Simulation summary

Q: What does rev-vdW-DF2 give for the band of the rock of CH2 bonded to C and N (mixed with the rock of CH3 bonded to C; one mode per cell) at the reacting site before the step (O)2Hf(NEtMe)2* + H2O → (O)2Hf(NEtMe)(OH)* + HNEtMe (earlier: Hf(NEtMe)4 binds at O-H and loses NEtMe as HNEtMe, then the grafted group loses NEtMe as HNEtMe to another O-H) on amorphous SiO2 slab bearing 4.1 OH per square nanometer of surface (1.5 nm² cell) (remark: such values missed their lab check in r2SCAN+rVV10; one small patch, and a learned potential made the glass)?
A: The harmonic frequency is 775 cm⁻¹.

Q: What does rev-vdW-DF2 give for the band of the torsion of OH bonded to Hf (mixed with the Hf-O stretch of OH bonded to Hf; motion of the slab's own bonds; 3 modes per cell) at the reacting site before the step O-H* + HfI4 → O-HfI3* + HI on hydroxylated monoclinic HfO2(-111), with 2.3 terminal OH and 2.3 bridging OH per nm² (1.3 nm² cell) (remark: such values missed their lab check in r2SCAN+rVV10; less sure, as it couples to atoms that were held)?
A: The mean harmonic wavenumber weighted by IR intensity is 519 cm⁻¹.

Q: What does rev-vdW-DF2 give for the band of the umbrella of SiH3 bonded to Si (mixed with the umbrella of SiH3 bonded to Ge; one mode per cell) at the reacting site after the step Si2H6(g) → SiH3* + SiH3* (at two bonded surface atoms (bare Si and bare Ge)) on Si(110) covered with hydrogen except at the reacting site (1.3 nm² cell) (remark: the product may have lower forms)?
A: The harmonic frequency is 847 cm⁻¹.

Task: estimate the rev-vdW-DF2 result for the band of the C-C stretch of CH3 bonded to C (one mode per cell) at the reacting site before the step Et* + H* → C2H6 (earlier: C2H6 dissociates at a bond to H) on Ru(0001) with no preadsorbed species (1.0 nm² cell) (remark: such values missed their lab check in r2SCAN+rVV10).
Answer: harmonic frequency 951 cm⁻¹

Q: What does GGA-PBEsol give for the band of the O-H stretch of weakly hydrogen-bonded OH bonded to Ga and In (one mode per cell) at the reacting site before the step O-H* + O-SiH3* → (O)2SiH2* + H2 (earlier: SiH3(NiPr2) binds at O-H and loses NiPr2 as HNiPr2) on amorphous InGaZnO4 slab bearing 6.9 OH per square nanometer of surface (1.2 nm² cell) (remark: such values missed their lab check in r2SCAN+rVV10; one small patch, and a learned potential made the glass)?
A: The harmonic frequency is 3514 cm⁻¹.

Task: estimate the PBEsol at r2SCAN's lattice result for the F–F complex (F(i)–F(i)) in wurtzite gallium(III) nitride (charge -1, Cs symmetry, local vibrational mode: the 2nd highest of 4 found about its light atoms, shared by the defect's F and F, in a phonon gap) (remark: its lab check passed, but had no case like this).
Answer: harmonic vibrational frequency 454 cm⁻¹

Task: estimate the rev-vdW-DF2 result for the band of the up-and-down vibration of H bonded to three Ir (mixed with the in-plane vibration of H bonded to three Ir; 2 modes per cell) at the reacting site after the step SiH3* → SiH2* + H* (earlier: SiH4 dissociates at its bond to H) on bare Ir(111) (1.0 nm² cell) (remark: such values missed their lab check in r2SCAN+rVV10; one H had left the Si atom beforehand, which the equation doesn't show; the product may have lower forms).
Answer: mean harmonic wavenumber weighted by IR intensity 1316 cm⁻¹

Q: What does HSE06 at r2SCAN's lattice give for Si on N's site next to Ti on Si's site in beta-Si3N4 [P63/m] (charge +2, Cs symmetry, local vibrational mode: the 2nd highest of 2, mostly of atoms other than the defect's Si, in a phonon gap) (remark: its lab check passed, but had no case like this; the ground state's spin is unsure; may lie within the host's longitudinal optical band)?
A: The harmonic vibrational frequency is 770 cm⁻¹.

Q: What does rev-vdW-DF2 give for the band of the C-H stretch of CH bonded to two C and Mo (one mode per cell) at the reacting site before the step C5H5* + H* → CpH (earlier: CpH dissociates at a bond to H) on bare Mo(110) (1.1 nm² cell) (remark: such values missed their lab check in r2SCAN+rVV10)?
A: The harmonic frequency is 3113 cm⁻¹.

Q: What does HSE06 at r2SCAN's lattice give for a H interstitial defect (H(i)) in theta-aluminum oxide (charge +1, Cs symmetry, local vibrational mode: the highest of 2, mainly a stretch of O-H)?
A: The harmonic vibrational frequency is 3671 cm⁻¹.